DFT results

We ran transition-state theory on r2SCAN-D4//PBE0-D3(BJ) on the gas-phase reaction Ga(NMe2)3 → GaH(NMe2)2 + MeN=CH2 (remark: not checked against measurements) and found that its common logarithm of the unimolecular rate coefficient in the high-pressure limit (s⁻¹), 200 °C is -5.8, its common logarithm of the unimolecular rate coefficient in the high-pressure limit (s⁻¹), 300 °C is -2.4 and its common logarithm of the unimolecular rate coefficient in the high-pressure limit (s⁻¹), 400 °C is 0.0.
When a near-interface H_i at the GaN(0001)/pseudomorphic Al<sub>0.5</sub>Ga<sub>0.5</sub>N interface (2.4 Å into the Al0.5Ga0.5N from interface 1, the Ga face, (0001), of GaN against Al0.5Ga0.5N, bonded to 1 N at charge +1, bonded to 2 Al + 1 Ga at charge -1) is calculated with HISS (remark: one site in one model; its depth differs with its charge; the same calculation in HSE06 missed its lab check), the U_eff = E(q+1) + E(q−1) − 2E(q) at q = 0 is -1.97 eV.